{"compound": "bare Ru(0001)", "system": "ordered monolayer of the alkyne C20H38 (R-C≡CH → RCC* + ½ H2, R = octadecyl), 4.54 molecules per nm², 2 per cell", "method": "rev-vdW-DF2", "remark": "this kind of calculation missed its lab check", "SAM thickness (uncoated surface's top atom to molecules' top atom, H atoms excluded) [Å]": 20.0}